DFT-LDA predicts that NdZn$_{2}$Si$_{2}$ (I4/mmm) (at 2 GPa) has a N(E) within ~0.2 eV of E<sub>F</sub> of 2.585 states/eV per atom, a DOS spin polarization near E<sub>F</sub> of 82.44 % and a largest atomic spin magnetic moment of 3.279 μ_B.
r²SCANh predicts that GaRu<sub>2</sub>P (P2<sub>1</sub>) (-3% uniaxial strain along [001], other dimensions held) (remark: doubtful: the step to a band edge, which was taken from another method's bands, may not hold here) has a theoretical smallest valence-to-conduction band gap at the same k-point of 0.610 eV.
CHGNet 0.3.0 (machine-learned potential) predicts that greenockite (cadmium(II) sulfide) (-1.2% biaxial strain in the (11-20) plane) has a strain energy E<sub>s</sub> of 1.052 meV/atom and a mean in-plane stress σ<sub>∥</sub> (positive = tensile) of -0.492 GPa.
WC predicts that PtTe (P63/mmc) (at 1 GPa) has a N(E) within ~0.2 eV of E<sub>F</sub> of 0.534 states/eV per atom and an average electron speed at the Fermi level of 6.889 10⁵ m/s.
SevenNet-0 (machine-learned potential) predicts that PtPd7Si4 (Pmm2) has a wavenumber of the lowest-lying optical phonon at the Brillouin zone centre (negative if imaginary) of -55.64 cm-1.
GGA-PBEsol gives Hf<sub>2</sub>PbBaO<sub>6</sub> (Pmm2) an a-axis lattice constant of 4.134 Å, a lattice parameter b of 8.258 Å, a length of lattice vector c of 4.148 Å, a calculated density of 9.354 g cm⁻³, a mean nearest-neighbor separation of 2.177 Å and a shortest Ba–neighbor distance in the first coordination shell of 2.857 Å.
r²SCAN predicts that ordered Mg<sub>0.5</sub>Cd<sub>0.25</sub>Zn<sub>0.25</sub>O (Pmm2) has a theoretical bandgap of 1.9 eV.
GFN1-xTB (tight binding) gives ordered W<sub>0.75</sub>Mo<sub>0.25</sub>S<sub>1.5</sub>Se<sub>0.5</sub> (Imm2) a bulk modulus B of 58 GPa.
PW91 gives α-titanium sesquioxide (remark: doubtful) a N(E) within ~0.2 eV of E<sub>F</sub> of 0.408 states/eV per atom.
PET-OMat-S (machine-learned potential) predicts that Ni<sub>5</sub>CoMn<sub>2</sub> (Pmmm) has an average volume per atom of 11 Å3/atom.
AM05 predicts that MnCoPd2 (Pmmm) has a net spin moment of 1.6 μB/atom.
r²SCAN predicts that NiPtFe<sub>2</sub> (I4/mmm) has a theoretical bandgap of 0.0 eV.
GGA-PBEsol gives NiCu5Al2 (R-3m) (-2% biaxial strain in the (11-20) plane) an average volume per atom of 12 Å3/atom.
r²SCAN predicts that Ni<sub>2</sub>CaB<sub>2</sub>O<sub>7</sub> (R-3c) has a net spin moment of 0.0 μB/atom.
PET-OMat-S (machine-learned potential) gives CoPtSi (F-43m) (remark: without LO-TO splitting) a highest optical phonon frequency at Γ of 367 cm-1.
r²SCAN predicts that VTiO<sub>4</sub> (Pnc2) (-2% uniaxial strain along [001]) (remark: doubtful: the run may have ended in a false, metastable or unconverged electronic or spin state) has an a-axis lattice constant of 4.896 Å, a lattice parameter b of 4.533 Å, a calculated density of 4.539 g cm⁻³, a mean nearest-neighbor separation of 1.856 Å, a shortest V–neighbor distance in the first coordination shell of 1.846 Å and a longest V bond length in the first coordination shell of 2.017 Å.